DFT results

- rhombohedral InNaSe2 (space group R-3m), (10-17) surface plane: r2SCAN surface energy 0.35 J m-2
- tetragonal LaLu3O16Pa4 (space group P-4m2), (1 1 2) surface plane: r2SCAN surface energy 0.88 J m-2
- cubic monocalcium aluminate (space group Fd-3m), (3 1 1) surface plane: r2SCAN (remark: perhaps lowered by a distortion) surface energy 0.97 J m-2
- tetragonal IrPt3Si2 (space group P-4m2), (0 0 1) surface plane: r2SCAN surface energy 2.08 J m-2
- trigonal Cl6MgZr (space group P-31c), (0001) surface plane: r²SCAN+rVV10 surface energy 0.09 J m-2
- rhombohedral B2Ho2Os7Sc (space group R3m), (0001) surface plane: r2SCAN surface energy 2.35 J m-2
- tetragonal LuN4Pa3 (space group P4/nmm), (1 1 1) surface plane: r2SCAN surface energy 1.83 J m-2
- cubic AlIrOsZr (space group F-43m), (3 3 1) surface plane: r2SCAN (remark: may be polar) surface energy 2.75 J m-2
- CuCrO4 (space group P-1), (010) surface: r²SCAN+U+rVV10 surface energy 0.57 J m-2
- monoclinic Cu7N16Ta7TcZn (space group C2/m), (2 0 -1) surface plane: r2SCAN (remark: may be polar) surface energy 1.10 J m-2
- TaFeGe (space group F-43m), (100) surface: r2SCAN surface energy 2.22 J m-2
- tetragonal Ge2Ir2RuTi2 (space group I-42d), (1 1 0) surface plane: r2SCAN surface energy 2.04 J m-2